First-principles data

According to r2SCAN+rVV10 with HSE06 band edges, thulium on the potassium site in cubic antiperovskite K3OI (remark: further charges may be stable; 4f levels left out) has a (2+/+) defect level above the top of the valence band of 1.55 eV, a (2+/+) defect level below the bottom of the conduction band of 0.82 eV, a (+/0) defect level above the top of the valence band of 1.84 eV and a donor ionization energy (+/0) of 0.53 eV.
According to DD-RSH-CAM, nitrogen on the sulfur site in Cu2SiSeS2 (Imm2) has an acceptor ionization energy (0/-) of 0.92 eV and a (0/-) defect level below the bottom of the conduction band of 0.75 eV.